Computed values

Within PBEsol, $\mathrm{In_{Hg}}$ (site 1 of 2) in MgCd$_{3}$Hg$_{2}$Te$_{6}$ in P1, no. 1 (sublattice concentration 1/4) is found to have an energy of substitution of 0.3 eV.
Within HSE06, Zr substituting for Y in Y3Ni6Al2 in Im-3m (1 in 12) is found to have an energy of substitution of 0.2 eV.
Within r2SCAN, $\mathrm{Sr_{Ca}}$ in CaTaAs$_{2}$ in R$\bar{3}$m, no. 166 (sublattice concentration 1/7) is found to have an energy of substitution of 0.2 eV.
$\mathrm{Cd_{Ga}}$ in ScRu$_{2}$Ga$_{2}$ in P4/mbm, no. 127 (sublattice concentration 1/12) was studied in r2SCAN+D3(BJ)-ATM, where its energy of substitution equals 1.5 eV.
Au substituting for Fe in WFeCo2 in P4/mmm (1 in 8) was studied in LDA (remark: doubtful: it includes the strain energy of another functional's geometry), where its energy of substitution equals 1.6 eV.
Within PET-OMat-S (machine-learned potential), $\mathrm{Co_{Ni}}$ in InNiSn in F$\bar{4}$3m, no. 216 (sublattice concentration 1/8) is found to have an energy of substitution of 0.5 eV.
Si-site vanadium in β-moly disilicide in P6$_{2}$22, no. 180 (sublattice concentration 1/18) was studied in PBEsol, where its energy of substitution equals 1.5 eV.
$\mathrm{Ir_{Fe}}$ in Ba$_{2}$RuFeO$_{6}$ in Fm$\bar{3}$m, no. 225 (sublattice concentration 1/4) was studied in r2SCAN (remark: not the ground state; doubtful: it includes the strain energy of another functional's geometry), where its energy of substitution equals 2.6 eV.
Pd substituting for Pt in Ca2Pt3Sn in R-3m (1 in 12) was studied in OFR2 (remark: doubtful: it includes the strain energy of another functional's geometry), where its energy of substitution equals 0.3 eV.
Br substituting for S in alpha-SnS in Pnma (1 in 16) was studied in HSE06 (remark: doubtful: it includes the strain energy of another functional's geometry), where its energy of substitution equals 0.7 eV.
Within SCAN+rVV10, Bi substituting for Sb in Cu3SbTe4 in Pmn21 (1 in 4) (remark: doubtful: it includes the strain energy of another functional's geometry) is found to have an energy of substitution of 0.0 eV.
Cl substituting for I in AuI in Cmme (1 in 16) was studied in r2SCAN+D3(BJ), where its energy of substitution equals -0.1 eV.